Calculated properties

gaseous InMe3(py)⁺, doublet, cation of: trimethyl(pyridine)indium by ωB97X-D3(BJ) → largest C-In-N angle 103 degrees